DFT results

At the rev-vdW-DF2 level, Mn2GeBr6 in P-31c, #163 shows a formation enthalpy of -0.91 eV per atom.

At the HSE06 level, Cd3SbCl3 in Pm-3m, #221 shows a formation enthalpy of -0.71 eV per atom.

According to HSE06, NaCsO2 in C2/c, #15 has a formation enthalpy of -0.97 eV per atom.

At the PBEsol level, MoHf3C4 in I4/mmm, #139 shows a formation enthalpy of -0.74 eV per atom.